DFT results

According to r²SCAN, Rb5AlO4 (P21/c) has an E$_{form}$ of -1.80 eV atom⁻¹. At the r2SCAN+rVV10 level, HfSnS$_{3}$ (hafnium tin sulfide) (Cmc2$_{1}$) shows a G-modulus of 31 GPa and an E of 75 GPa.